Calculated properties

We ran Boltzmann equation in r2SCAN, with Pt's mass set to 72.6 on Ca₂Pt₃O₈ in R3̄m, rhombohedral (temperature: 300, mass of: Pt, mass: 72.6) and found that its directionally averaged κ_L at 300 K from the r2SCAN phonon BTE with one element's mass altered is 29.09 W/(m K), its largest eigenvalue of κ_lat (r2SCAN, phonon BTE, T = 300 K, one element's mass altered) is 34.21 W/(m K), its lowest directional κ_L at 300 K (r2SCAN, phonon BTE, mass of one element altered) is 18.84 W/(m K), its κ_L,max/κ_L,min at 300 K (r²SCAN, BTE, mass of one element modified) is 1.82, its mean phonon thermal conductivity of the isotopically pure crystal at 300 K from the Boltzmann transport equation in r2SCAN, with the mass of one element altered is 29.39 W/(m K) and its mean fractional linewidth ⟨Γ/ω⟩ at T = 300 K from the phonon BTE (r2SCAN, one element assigned a different mass) is 0.63 %.
We ran Boltzmann equation in r2SCAN, with Hf's mass set to 91.2 on α-NaFeO2-type SrHfN₂ (temperature: 300, mass of: Hf, mass: 91.2) and found that its directionally averaged κ_L at 300 K from the r2SCAN phonon BTE with one element's mass altered is 7.94 W/(m K), its largest eigenvalue of κ_lat (r2SCAN, phonon BTE, T = 300 K, one element's mass altered) is 8.26 W/(m K), its lowest directional κ_L at 300 K (r2SCAN, phonon BTE, mass of one element altered) is 7.30 W/(m K), its κ_L,max/κ_L,min at 300 K (r²SCAN, BTE, mass of one element modified) is 1.13, its mean phonon thermal conductivity of the isotopically pure crystal at 300 K from the Boltzmann transport equation in r2SCAN, with the mass of one element altered is 7.97 W/(m K) and its mean fractional linewidth ⟨Γ/ω⟩ at T = 300 K from the phonon BTE (r2SCAN, one element assigned a different mass) is 4.03 %.